- hydroxylated (-111) face of monoclinic-phase HfO2 bearing 2.3 terminal and 2.3 bridging OH groups per square nanometer, C atom (in C3H8AlO2; bonded to H, O and 2 C) of the adsorbed product of the step O-AlMe(OiPr)* + H2O → O-Al(OH)(OiPr)* + CH4 (earlier: AlMe2(OiPr) monomer binds at O-H and loses Me as CH4), surface coverage 0.76 nm⁻²: HSE06 ΔSCF on r2SCAN+rVV10 geometries (remark: its lab check passed, but had no case like this; the product may have lower forms) C 1s core-level binding energy (CLBE, from the surface's pre-adsorption vacuum level, aligned to one measured peak) 291.66 eV